Calculated properties

HSE06 hybrid DFT predicts that Hg substituting for Au (next to 4 Ag and 8 Au) in Au5Ag4 (I4/mmm) (1 in 15) has a mean density of states in a window of roughly ±0.4 eV centred on E_F of 0.270 states/eV per atom.

DFT-LDA predicts that Ti₄Co₃NiSi₄ (Pm) has a mean density of states in a window of roughly ±0.4 eV centred on E_F of 0.762 states/eV per atom.

rev-vdW-DF2 predicts that BaCu₂Al₃ (Cmcm) has a mean density of states in a window of roughly ±0.4 eV centred on E_F of 0.291 states/eV per atom.

HSE06 hybrid DFT predicts that Ca₂Ni₄ZnP₃ (P-4m2) has a mean density of states in a window of roughly ±0.4 eV centred on E_F of 0.352 states/eV per atom.

DFT (PBEsol) gives As_Al in NiAl₂O₄ (I4₁/amd) (1 out of 8) a mean density of states in a window of roughly ±0.4 eV centred on E_F of 0.430 states/eV per atom, an electron spin polarization in an energy window around E_F of -86.32 %, a total magnetic moment per cell of 7.93 Bohr magnetons and a largest atomic spin magnetic moment of 1.498 Bohr magnetons.

r2SCAN meta-GGA predicts that Va_B⁰ in CaVB₄ (P6/mmm) (24-atom host supercell) has a mean density of states in a window of roughly ±0.4 eV centred on E_F of 0.348 states/eV per atom.

optPBE-vdW gives As_Se (site 1 of 3) in Sn₅TeSe₅ (P-1) (1 out of 15) (remark: doubtful: the cells may differ in a second way, such as a distortion that only some of them made, so their differences needn't come from the stated change) a mean density of states in a window of roughly ±0.4 eV centred on E_F of 0.344 states/eV per atom.

TM gives Va_Pt⁰ in Hf₂V₃Pt (R-3m) (24-atom host supercell) (remark: doubtful: the cell isn't fully relaxed) a mean density of states in a window of roughly ±0.4 eV centred on E_F of 1.064 states/eV per atom.

TM gives WIrRh₂ (Amm2) a mean density of states in a window of roughly ±0.4 eV centred on E_F of 0.672 states/eV per atom.

r2SCAN meta-GGA predicts that Pb_Ag in LaAu₁₀Ag₂ (P-1) (1 out of 4) has a mean density of states in a window of roughly ±0.4 eV centred on E_F of 0.325 states/eV per atom.

r2SCAN meta-GGA predicts that Si_Ge in CaYAuGe (F-43m) (1 out of 8) has a mean density of states in a window of roughly ±0.4 eV centred on E_F of 0.305 states/eV per atom.

r2SCAN meta-GGA predicts that Zn_In in Sr₂MgIn₂ (P4/mbm) (1 out of 12) (remark: doubtful) has a mean density of states in a window of roughly ±0.4 eV centred on E_F of 0.745 states/eV per atom.